Computed values

r2SCAN+D3(BJ) predicts that Mo3ReS4Se4 (#6) has a shortest distance from Mo to its first shell of neighbours of 2.393 Å and a longest distance from Mo to its first shell of neighbours of 2.571 Å. DFT (PBEsol) gives CrMoB8 (#12) a shortest distance from Mo to its first shell of neighbours of 2.166 Å and a longest distance from Mo to its first shell of neighbours of 2.295 Å.